{"formula": "hydroxylated hexagonal La2O3(0001), with 10.0 OH per nm²", "case": "surface O atom (bonded to 2 La, and to Si of the adsorbate; 0.1 Å above the adsorbate-free surface's top heavy atom) beside reacted SiCl4 (split into Cl3Si (on O) and Cl (on La)), coverage 0.83 per nm²", "xc": "HSE06 ΔSCF on r2SCAN+rVV10 geometries", "remark": "its lab check passed, but had no case like this; one of several forms of this termination; the surface is metastable, as it has a lower form; the substrate's O line converged slowly; other products may be lower; a little less sure, as it converged slowly", "O 1s binding energy shift relative to the substrate peak [eV]": 2.20}